Calculated properties

According to r²SCAN, AgLaCa [P-62m] has a formation energy of -0.13 eV atom⁻¹.